Q: What does r2SCAN+rVV10 give for a single Re atom adsorbed on Si(111) with a monolayer of Cl (one atop each top-layer Si atom) (remark: it has partly or wholly broken a bond of the surface)?
A: The adatom–Cl bond length (shortest) at the lowest-barrier diffusion transition state is 2.25 Å, the saddle-point height over the outermost atom of the clean surface, lowest-energy hopping path is -0.94 Å and the size of the adatom's Hirshfeld spin moment at the activated state of the easiest hop is 1.96 Bohr magnetons.